crystal & space group & case & method & remark & result \\
\hline
CsBH4 (cesium tetrahydridoborate) & - & (001) thin film, ~14 Å thick, indexed on the ordered crystal's axes, outermost H replaced by Br & BLYP & - & work function Φ 1.5 eV \\
Pt2Ni3(110) surface & I4/mmm & t_film = 7.6 Å & HSEsol & doubtful: the cells may be in different spin or electronic states, so their differences needn't come from the stated change & work function Φ 5.0 eV \\
In2Ga4PAs5 & Cm & neutral Va_In defect (next to 2 As and 2 P), 36-atom supercell, referenced to the pure elements & GGA-PBEsol & - & defect formation enthalpy ΔH_f 3.4 eV \\
Ga3P2As & P6_3mc & Hg_Ga defect (next to 1 As and 3 P), 1 out of 24 & HSE & - & calculated maximum bandgap in the neighbourhood of the Fermi energy 1.558 eV; calculated E_gap (HOMO-LUMO) 0.000 eV \\
Co2AgCu(100) surface & I4/mmm & t_film = 7.1 Å & HSE & - & calculated band gap 0.0 eV \\
La2SnGe2 & P4/mbm & - & BLYP & - & electronic DOS in a window of about ±0.4 eV centered on the Fermi energy 0.470 states/eV per atom \\
AuAg2S2(101) surface & I4/mmm & t_film = 10.8 Å & r²SCAN & - & calculated band gap 0.0 eV \\
ordered Hf0.25Ti0.75O2 & Immm & N_O defect (site 2 of 3), 1 out of 32 & GGA-PBEsol & - & energy of substitution 5.1 eV \\
SrCaSi(110) surface & F-43m & t_film = 5.2 Å & HSE & - & VBM depth below vacuum 3.0 eV \\
Sr2Ag(101) surface & I4/mcm & t_film = 15.8 Å & r²SCAN & - & γ_surf 0.4 J/m² \\
Zr3B4 & Immm & neutral Va_Zr defect (12-fold site), 35-atom supercell & GGA-PBEsol & - & electronic DOS in a window of about ±0.4 eV centered on the Fermi energy 0.505 states/eV per atom \\
SrAu6Ge & R-3m & - & GGA-PBEsol & without LO-TO splitting & maximum zone-center phonon frequency (no LO-TO splitting) 229 1/cm \\
Ru2Pt5AgAl7 & Cm & - & r²SCAN & doubtful: the cells may differ in a second way, such as a distortion that only some of them made, so their differences needn't come from the stated change & electronic DOS in a window of about ±0.4 eV centered on the Fermi energy 0.575 states/eV per atom \\
Ag2GeSiS4 & Pmn2_1 & - & GGA-PBEsol & - & average electron effective mass 0.55 m_e \\
L12 MnPt3(311) surface & - & t_film = 7.0 Å & r²SCAN & - & electronic DOS in a window of about ±0.2 eV centered on the Fermi energy 0.834 states/eV per atom; spin polarisation near the Fermi level -3.49 %; largest local magnetic moment (spin contribution) 4.231 Bohr magnetons \\
Au5Ag & P-6m2 & Ga_Au defect (site 3 of 3), x_Ga = 2.22% & GGA-PBEsol & - & electronic DOS in a window of about ±0.4 eV centered on the Fermi energy 0.290 states/eV per atom \\